Simulation summary

Compound & Space group & Case & Method & Result \\
\hline
Ag5PO4F2 & Amm2, No. 38 & n-type carriers & HSE06+SOC & (PF/τ)_max (300 K) 2.9 ×10¹⁰ W/(m K² s); (PF/τ)_max (600 K) 8.0 ×10¹⁰ W/(m K² s); (PF/τ)_max (900 K) 14 ×10¹⁰ W/(m K² s) \\
In4SeS3 & Pmn21 & electrons & HSE06+SOC & peak thermoelectric power factor per relaxation time at 900 K for a thermopower magnitude of 100 μV/K or more 17 ×10¹⁰ W/(m K² s) \\